Calculated properties

| Formula | Space group | Theory | Remark | Result |
|---|---|---|---|---|
| KHSeO3 | P-1 | DFT (r2SCAN) | - | H quadrupolar coupling constant C_Q (absolute value) 0.198 MHz; highest nuclear quadrupole resonance frequency of hydrogen 0.155 MHz; EFG tensor eigenvalue V_zz for Se -38.7 ×10²¹ V/m²; selenium electric field gradient (EFG) asymmetry parameter 0.48 |
| NaMgCo₂F₈ | Cmmm | r²SCAN+U | - | conduction-band density-of-states effective mass 20 mₑ; electron effective density of states (Nc) at 300 K 2.3e+21 cm^-3; separation between the lowest conduction band and the next one of the same spin 2.13 eV; hole DOS mass m_dh 25 mₑ; valence band effective density of states N_v at 300 K 3.1e+21 cm^-3; E(VB) − E(VB−1) in the spin channel of the valence-band maximum 1.23 eV |
| Sc₂Pt₂In | P4/mbm | DFT (r2SCAN) | - | DOS(E_F) (with SOC) 0.54 per eV per atom |
| ZnFe₂AsO₄ | C2/c | r²SCAN+U | - | shortest Zn–O bond length 1.87 angstrom; shortest Fe–O bond length 2.01 angstrom; shortest As–O bond length 2.12 angstrom |
| RhPt₂Ge₄ | C2/m | DFT (r2SCAN) | - | shortest Pt–Ge bond length 2.50 angstrom; shortest Rh–Ge bond length 2.50 angstrom |
| Ta3Cr | P4/mmm | DFT (r2SCAN) | - | real relative permittivity (n² − k²) at 633 nm -0.72; Im(ε) at 633 nm 19 |
| CaMg5Pt2 | Immm | DFT (r2SCAN) | metallic, and in good metals electrons carry most of the heat | bulk-to-shear modulus ratio 2.26; compressional wave velocity 4.05 km/s; S-wave velocity V_S 2.14 km/s; Debye velocity 2.39 km/s; T_D 255 K; minimum lattice contribution to the thermal conductivity 0.60 W/(m K) |
| LiZnP3O9 | P212121 | DFT (r2SCAN) | - | calculated bandgap energy 6.02 eV |
| Sc₄Pd₂Cu | R3̄m | DFT (r2SCAN) | - | DOS at the Fermi level 0.70 per eV per atom |
| K₂GdF₆ | P6̄2m | DFT (r2SCAN) | - | Gd quadrupolar coupling constant C_Q (absolute value) 138 MHz; highest nuclear quadrupole resonance frequency of gadolinium 69.1 MHz |
| Ca3Ga | P42/n | DFT (r2SCAN) | - | calcium 3d density of states at the Fermi energy per eV per calcium atom 0.41; gallium 4s density of states at the Fermi energy per eV per gallium atom 0.010; gallium 4p density of states at the Fermi energy per eV per gallium atom 0.59 |
| CuPdO3 | Cmmm | DFT (r2SCAN) | elastically unstable | stiffness coefficient c44 -8.2 GPa; stiffness coefficient c55 46.3 GPa; stiffness coefficient c66 94.8 GPa |